1. amorphous In-Ga-Zn oxide (In:Ga:Zn = 1:3:6), Zn atom (neighbours O at 1.93, 2.00, 2.15 and 2.17 Å; H at 1.73 Å; nearest metal Ga at 2.74 Å; 1.73 Å from the defect) at an O vacancy holding one H (charge 0; as H on metal; the missing O was bonded to 2 Ga and 1 Zn; nearest metals Ga at 1.8 Å, Zn at 2.0 Å, Ga at 2.4 Å, Zn at 2.5 Å and Zn at 3.1 Å): LAK on r2SCAN geometries (remark: not checked against measurements; a learned potential made the glass; it may ionize in a larger cell; the isotropic part lacks core polarization; this form is never the stable one in HSE06) A_iso(⁶⁷Zn) 68.9 MHz, ⁶⁷Zn hyperfine principal value (smallest in magnitude) 64.5 MHz, intermediate-magnitude principal value of the ⁶⁷Zn hyperfine tensor 64.8 MHz, principal ⁶⁷Zn hyperfine coupling constant of largest magnitude 77.2 MHz
2. glassy InGaZnO4, Zn atom (neighbours O at 1.93, 1.97, 2.05 and 2.11 Å; H at 1.73 Å; nearest metal In at 3.16 Å; 1.73 Å from the defect) at interstitial H (charge 0; as H on metal; nearest metals Zn at 1.7 Å, Zn at 2.7 Å, Zn at 2.8 Å, Ga at 2.9 Å and Zn at 3.0 Å): DFT (r2SCAN) (remark: a learned potential made the glass; the isotropic part lacks core polarization; this form is never the stable one in HSE06) A_iso(⁶⁷Zn) -4.2 MHz, ⁶⁷Zn hyperfine principal value (smallest in magnitude) -7.3 MHz, intermediate-magnitude principal value of the ⁶⁷Zn hyperfine tensor 17.6 MHz, principal ⁶⁷Zn hyperfine coupling constant of largest magnitude -22.7 MHz
3. amorphous Ga-Zn mixed oxide with a molar Ga-to-Zn ratio of 1:1, Zn atom (neighbours O at 1.93, 2.00 and 2.02 Å; H at 1.96 Å; nearest metal Ga at 2.92 Å; 1.96 Å from the defect) at an O vacancy holding one H (charge 0; as H on metal; the missing O was bonded to 2 Ga and 1 Zn; nearest metals Ga at 1.8 Å, Zn at 2.0 Å, Ga at 2.9 Å, Zn at 3.0 Å and Zn at 3.1 Å): DFT (r2SCAN) (remark: not checked against measurements; a learned potential made the glass; the isotropic part lacks core polarization; this form is never the stable one in HSE06) A_iso(⁶⁷Zn) 83.5 MHz, ⁶⁷Zn hyperfine principal value (smallest in magnitude) 75.1 MHz, intermediate-magnitude principal value of the ⁶⁷Zn hyperfine tensor 82.1 MHz, principal ⁶⁷Zn hyperfine coupling constant of largest magnitude 93.3 MHz
4. amorphous Ga-Zn mixed oxide with a molar Ga-to-Zn ratio of 1:5, metal with the most spin at interstitial H (charge 0; with a neutral H atom or a hole on O): DFT (r2SCAN) (remark: a learned potential made the glass; the isotropic part lacks core polarization; such forms are almost never the stable ones; some sites aren't minima in HSE06; some sites ionize in HSE06) isotropic ⁶⁷Zn hyperfine coupling (mean over 9 sites where that is Zn) -35.0 MHz, isotropic ⁶⁷Zn hyperfine coupling (lowest of 9 sites where that is Zn) -64.0 MHz, isotropic ⁶⁷Zn hyperfine coupling (highest of 9 sites where that is Zn) 13.0 MHz, scatter (1σ) of the isotropic ⁶⁷Zn hyperfine coupling (over 9 sites where that is Zn) 28 MHz, isotropic ⁶⁷Zn hyperfine coupling (mean over the 3 sites where it's bonded to 3 O and 1 H) -15.0 MHz, isotropic ⁶⁷Zn hyperfine coupling (mean over the 6 sites where it's bonded to 4 O and 1 H) -44.0 MHz